r²SCAN run on AlTaO4 in Pbcn finished: static dielectric constant = 33.0